Task: estimate the optB88-vdW result for ordered SnSe0.5Te1.5 in P3m1, no. 156.
Answer: density of states within about 0.2 eV of the Fermi level 0.632 states/eV per atom

Q: What does PET-OMat-S (machine-learned potential) give for B4N3P in Cm, no. 8 (-1.5% biaxial strain in the (001) plane)?
A: The energy relative to the unstrained cell is 6.219 meV/atom and the mean in-plane stress, positive in tension is -9.254 GPa.

Q: What does HSE06 give for ordered Sn0.25Si0.75O2 in P3m1, no. 156?
A: The computed smallest direct gap is 5.054 eV.

Q: What does PBE give for Cu2HN in R3m, no. 160?
A: The lowest optical phonon at the zone centre (negative if imaginary) is -517.8 cm⁻¹.